alpha-sodium disulfide
functional: AM05
electron effective mass: 0.37 m0

Ga3P2As in P3m1, at 6 GPa
functional: PBEsol
low-frequency dielectric constant: 12.6

La3Ir4Fe4B6 in Fmm2
functional: SevenNet-0 (machine-learned potential)
lowest zone-center optical phonon frequency (negative if imaginary): 64.59 1/cm

In2AlBi3 in P3m1
functional: PET-MAD-S 1.6 (machine-learned potential)
ΔHf: -0.05 eV per atom

SnGe4STe4 in R3m, +2.4% biaxial strain in the (0001) plane, other dimensions held
functional: rev-vdW-DF2
⟨dNN⟩: 2.861 Å
minimum first-shell distance around Te: 2.879 Å
d_max from Te to its first coordination shell: 3.273 Å

Al5Ga2As7 in C2, C2 order with 48% unlike pairs
functional: PBE
remark: doubtful
electron effective mass: 0.33 m0

Ba2SnTiO6 in Fm-3m, +2% biaxial strain in the (001) plane
functional: LDA
E_strain: 11.21 meV per atom
mean in-plane stress σ∥ (positive = tensile): 6.567 GPa

MgSnN2 in R3m
functional: MACE-MPA-0 (machine-learned potential)
bulk modulus: 129 GPa

AlBP2 in Amm2
functional: LDA
density of states N(E) averaged over approximately EF ± 0.4 eV: 0.087 states/eV per atom

Au2AgPd in P-6m2, on the lattice of Au2AgIn
functional: PBE
⟨dNN⟩: 2.913 Å
mean distance between the palladium site and the 12 closest atoms: 2.995 Å

ZnHg6SeTe6 in R3m
functional: PBEsol
volume: 32.8 Å³ per atom

NbTaC2 in Pmm2
functional: LDA
ΔHf: -0.26 eV per atom

HgCu2Ni in P4/mmm
functional: PET-OMat-S (machine-learned potential)
volume: 13.8 Å³ per atom

Sr2HfNbO6 in P4/mmm
functional: SevenNet-l3i5 (machine-learned potential)
remark: without LO-TO splitting
highest optical phonon frequency at Γ: 748 1/cm

SnTiCd2O6 in R3
functional: PBEsol
cell parameter a: 5.380 Å
cell parameter along the c axis: 14.88 Å
density: 6.508 g cm⁻³
⟨dNN⟩: 2.025 Å

TaNbN2 in C2
functional: MACE-MPA-0 (machine-learned potential)
volume: 10.9 Å³ per atom

VTiZrN3 in P3m1
functional: PBE
density of states N(E) averaged over approximately EF ± 0.2 eV: 0.524 states/eV per atom

Al2BiLaO6 in P4/nbm
functional: PBEsol
cell parameter a: 5.317 Å
cell parameter along the c axis: 7.593 Å
density: 7.703 g cm⁻³
⟨dNN⟩: 2.013 Å

rock-salt ZrN in Fm-3m
functional: r2SCAN+rVV10
DOS at EF: 0.323 states/eV per atom
average electron speed at the Fermi level: 10.58 10⁵ m/s

CuAu-ordered Ga2AsSb in P-4m2
functional: PBEsol
lowest zone-center optical phonon frequency (negative if imaginary): 57.67 1/cm

MAX-phase GaMo2C
functional: PBE
volume: 13.4 Å³ per atom

Ga3GdO6 in Cm
functional: MACE-MPA-0+D3(BJ) (machine-learned potential)
Voigt–Reuss–Hill shear modulus: 42.47 GPa
VRH-averaged elastic modulus E: 114.7 GPa
Poisson's ratio from the Hill-averaged bulk and shear moduli: 0.350
longitudinal wave speed cL in a polycrystal: 5.434 km/s
polycrystalline shear wave velocity: 2.609 km/s
elastic-constant Debye temperature TD: 378.3 K

TiZrHfSe6, isolated sheet, +0.75% biaxial strain in its plane
functional: WC
EA: 5.29 eV

Ga2MnLa in P4/mmm
functional: MACE-MPA-0 (machine-learned potential)
C44: 36.94 GPa
Poisson's ratio from the Hill-averaged bulk and shear moduli: 0.347